compound & symmetry & case & theory & remark & result \\
\hline
GaAl6P4As3 & R3m, #160 & (0001) plane strained biaxially by +1.6%, remaining dimensions unchanged & HSE06 hybrid DFT & - & calculated band gap 1.91 eV \\
MnPb4Se4Te & I-4, #82 & - & HSE06 hybrid DFT & - & magnetic moment 0.50 μB/atom \\
TiS2O6 & P-3m1, #164 & - & SevenNet-l3i5+D3(BJ) (machine-learned potential) & - & elastic constant C11 142.8 GPa; elastic constant C12 60.36 GPa; elastic constant C13 3.06 GPa; elastic constant C33 18.20 GPa; elastic constant C44 -5.11 GPa \\
C16H11IO & P1, #1 & - & r2SCAN+D3(BJ) & doubtful & electron effective mass 4.90 m_e \\
AlNb15 & Pm-3m, #221 & - & MACE-MPA-0 (machine-learned potential) & - & longitudinal speed of sound in a polycrystal 4.809 km/s; transverse speed of sound in a polycrystal 1.512 km/s; elastic Debye temperature 195.3 K \\
Ba2TaO4 & I4/mmm & -0.8% uniaxial strain along [001] & r2SCAN meta-GGA & - & mean transverse strain 0.174 % \\
SbGaO3 & R3m, #160 & - & GGA-PBEsol & - & electron effective mass 0.34 m_e \\
Sn4Hg4Te3Se5 & Cmm2 & - & DFT-LDA & - & density of states within about 0.4 eV of the Fermi level 0.173 states/eV per atom \\